Task: estimate the r2SCAN+U and HSE06 result for triclinic Sc2V2O7 (P-1).
Answer: ε_inf 4.74, ionic contribution to the dielectric constant 16.3, index of refraction 2.18, birefringence Δn 0.362, below-gap reflectance 0.137 and electronic polarizability volume 18.6 Å³ per formula unit

Q: What does r2SCAN and r2SCAN+rVV10 give for orthorhombic BiSbSe3 (Pnma)?
A: The ε_inf is 15.1, the ionic contribution to the dielectric constant is 58.2, the index of refraction is 3.89, the birefringence Δn is 0.888, the below-gap reflectance is 0.349 and the electronic polarizability volume is 27.6 Å³ per formula unit.

Task: estimate the r2SCAN result for Zr2RuPtBi2 (I-42d).
Answer: ε_inf 19.1, ionic contribution to the dielectric constant 7.98, index of refraction 4.37, birefringence Δn 0.000, below-gap reflectance 0.394 and electronic polarizability volume 27.5 Å³ per formula unit

Q: What does r2SCAN give for triclinic Sr3Ga3N5 (P-1)?
A: The ε_inf is 5.64, the ionic contribution to the dielectric constant is 11.2, the index of refraction is 2.37, the birefringence Δn is 0.057, the below-gap reflectance is 0.166 and the electronic polarizability volume is 24.4 Å³ per formula unit.

Task: estimate the r2SCAN result for ferroelectric orthorhombic ZrO2.
Answer: ε_inf 5.04, ionic contribution to the dielectric constant 20.8, index of refraction 2.25, birefringence Δn 0.068, below-gap reflectance 0.147 and electronic polarizability volume 4.68 Å³ per formula unit
As measured, ZrO2 (baddeleyite, P21/c) has a size of the birefringence of 0.07 (greatest minus least index). As measured, ZrO2 (phase not stated) has a refractive index of 2.1 (at 633 nm). As measured, ZrO2 (tetragonal, P42/nmc) has an electronic permittivity of 4.9 (orientation average).

Q: What does HSE06 give for trigonal Ba3MgTaNbO9 (P3m1)?
A: The ε_inf is 4.16, the index of refraction is 2.04, the birefringence Δn is 0.025, the below-gap reflectance is 0.117 and the electronic polarizability volume is 25.2 Å³ per formula unit.

Q: What does r2SCAN give for monoclinic ScV3O9 (C2/c)?
A: The ε_inf is 3.72, the ionic contribution to the dielectric constant is 6.90, the index of refraction is 1.93, the birefringence Δn is 0.038, the below-gap reflectance is 0.100 and the electronic polarizability volume is 24.2 Å³ per formula unit.

Task: estimate the HSE06 result for C6H4Cl2N2NiS (Pmma).
Answer: ε_inf 3.37, index of refraction 1.84, birefringence Δn 0.267, below-gap reflectance 0.087 and electronic polarizability volume 20.4 Å³ per formula unit

Q: What does r2SCAN+U and HSE06 give for Gd3MoO7 (Pnma) (remark: has imaginary modes)?
A: The ε_inf is 4.52, the index of refraction is 2.12, the birefringence Δn is 0.087, the below-gap reflectance is 0.130, the electronic polarizability volume is 19.2 Å³ per formula unit and the max. polar LO freq. is 814 cm⁻¹.

Q: What does r2SCAN and r2SCAN+rVV10 give for tetragonal Tl4HgI6 (P4/mnc)?
A: The ε_inf is 6.47, the index of refraction is 2.54, the birefringence Δn is 0.115, the below-gap reflectance is 0.190, the electronic polarizability volume is 62.3 Å³ per formula unit and the max. polar LO freq. is 177 cm⁻¹.

Q: What does r2SCAN give for monoclinic Ba2TeO5 (C2)?
A: The ε_inf is 2.98, the ionic contribution to the dielectric constant is 4.94, the index of refraction is 1.73, the birefringence Δn is 0.070, the below-gap reflectance is 0.071 and the electronic polarizability volume is 15.5 Å³ per formula unit.

Q: What does HSE06 give for monoclinic ZnMoO4 (C2/m)?
A: The ε_inf is 3.55, the index of refraction is 1.88, the birefringence Δn is 0.061, the below-gap reflectance is 0.094 and the electronic polarizability volume is 8.81 Å³ per formula unit.

Task: estimate the r2SCAN result for tetragonal Ca2SiO3Cl2 (I4/m).
Answer: ε_inf 2.95, ionic contribution to the dielectric constant 6.78, index of refraction 1.72, birefringence Δn 0.015, below-gap reflectance 0.070 and electronic polarizability volume 12.6 Å³ per formula unit

Task: estimate the HSE06 result for monoclinic Pb3Ga10GeO20 (C2/m).
Answer: ε_inf 3.72, index of refraction 1.93, birefringence Δn 0.030, below-gap reflectance 0.100 and electronic polarizability volume 50.2 Å³ per formula unit

Task: estimate the r2SCAN result for tetragonal CsReO4 (I41/amd) (remark: has imaginary modes).
Answer: ε_inf 2.52, index of refraction 1.59, birefringence Δn 0.006, below-gap reflectance 0.052, electronic polarizability volume 10.4 Å³ per formula unit and max. polar LO freq. 972 cm⁻¹

Task: estimate the HSE06 result for orthorhombic La4SeS5 (Immm).
Answer: ε_inf 5.65, index of refraction 2.38, birefringence Δn 0.012, below-gap reflectance 0.166 and electronic polarizability volume 41.8 Å³ per formula unit

Q: What does r2SCAN and HSE06 give for tetragonal Sr2Fe2OSe2F2 (I4/mmm)?
A: The ε_inf is 4.67, the ionic contribution to the dielectric constant is 10.4, the index of refraction is 2.16, the birefringence Δn is 0.252, the below-gap reflectance is 0.135 and the electronic polarizability volume is 20.4 Å³ per formula unit.

Q: What does r2SCAN+rVV10 and HSE06 give for triclinic C6H12MnN8O4 (P-1)?
A: The ε_inf is 3.05, the ionic contribution to the dielectric constant is 1.57, the index of refraction is 1.75, the birefringence Δn is 0.355, the below-gap reflectance is 0.074 and the electronic polarizability volume is 28.7 Å³ per formula unit.

Q: What does r2SCAN give for trigonal AlSiO3 (P-31m)?
A: The ε_inf is 2.95, the ionic contribution to the dielectric constant is 3.77, the index of refraction is 1.72, the birefringence Δn is 0.019, the below-gap reflectance is 0.070 and the electronic polarizability volume is 5.05 Å³ per formula unit.

Task: estimate the r2SCAN+U and PBEsol+U result for InCrF4 (C2/c).
Answer: ε_inf 4.23, index of refraction 2.06, birefringence Δn 0.157, below-gap reflectance 0.120, electronic polarizability volume 10.6 Å³ per formula unit and max. polar LO freq. 616 cm⁻¹

Task: estimate the HSE06 result for orthorhombic Lu2TiO5 (Cmcm).
Answer: ε_inf 3.84, index of refraction 1.96, birefringence Δn 0.061, below-gap reflectance 0.105 and electronic polarizability volume 12.9 Å³ per formula unit

Task: estimate the r2SCAN result for tetragonal CuZn2GaS4 (I-42m).
Answer: ε_inf 6.29, ionic contribution to the dielectric constant 2.73, index of refraction 2.51, birefringence Δn 0.027, below-gap reflectance 0.185 and electronic polarizability volume 23.2 Å³ per formula unit

Q: What does r2SCAN+U and HSE06 give for trigonal ZnNiCoF6 (P-31c)?
A: The ε_inf is 2.43, the ionic contribution to the dielectric constant is 3.56, the index of refraction is 1.56, the birefringence Δn is 0.037, the below-gap reflectance is 0.048 and the electronic polarizability volume is 7.77 Å³ per formula unit.

Q: What does HSE06 give for CaMg(AsO4)F (C2/c)?
A: The ε_inf is 2.73, the index of refraction is 1.65, the birefringence Δn is 0.033, the below-gap reflectance is 0.060 and the electronic polarizability volume is 8.47 Å³ per formula unit.
Experimentally, it has a refractive index of 1.66 (tilasite, single crystal, at 589 nm, single listed index).

Q: What does HSE06 give for hexagonal La4MnOS6 (P63mc)?
A: The ε_inf is 6.31, the index of refraction is 2.51, the birefringence Δn is 0.023, the below-gap reflectance is 0.185 and the electronic polarizability volume is 41.0 Å³ per formula unit.

Q: What does r2SCAN and r2SCAN+rVV10 give for Na3NpO4(OH)2·6H2O (C2/c)?
A: The ε_inf is 2.57, the index of refraction is 1.60, the birefringence Δn is 0.090, the below-gap reflectance is 0.054 and the electronic polarizability volume is 22.4 Å³ per formula unit.

Q: What does r2SCAN give for triclinic K3TcO2(CN)4 (P-1)?
A: The ε_inf is 2.48, the ionic contribution to the dielectric constant is 2.70, the index of refraction is 1.57, the birefringence Δn is 0.093, the below-gap reflectance is 0.050 and the electronic polarizability volume is 21.1 Å³ per formula unit.

Task: estimate the r2SCAN result for cubic perovskite RbPbF3 (remark: has imaginary modes).
Answer: ε_inf 2.69, index of refraction 1.64, birefringence Δn 0.000, below-gap reflectance 0.059, electronic polarizability volume 9.50 Å³ per formula unit and max. polar LO freq. 372 cm⁻¹

Task: estimate the r2SCAN and r2SCAN+rVV10 result for cubic Cs2KTbCl6 (Fm-3m) (remark: has imaginary modes).
Answer: ε_inf 2.53, index of refraction 1.59, birefringence Δn 0.000, below-gap reflectance 0.052, electronic polarizability volume 27.6 Å³ per formula unit and max. polar LO freq. 300 cm⁻¹

Task: estimate the HSE06 result for hexagonal Tb(OH)3 (P63/m).
Answer: ε_inf 3.03, index of refraction 1.74, birefringence Δn 0.050, below-gap reflectance 0.073 and electronic polarizability volume 5.85 Å³ per formula unit

Task: estimate the HSE06 result for monoclinic Y2OS2 (P21/c).
Answer: ε_inf 5.45, index of refraction 2.33, birefringence Δn 0.075, below-gap reflectance 0.160 and electronic polarizability volume 13.8 Å³ per formula unit

Task: estimate the HSE06 result for rhombohedral Sr3Ta4O12F2 (R-3m).
Answer: ε_inf 3.90, index of refraction 1.98, birefringence Δn 0.053, below-gap reflectance 0.107 and electronic polarizability volume 34.6 Å³ per formula unit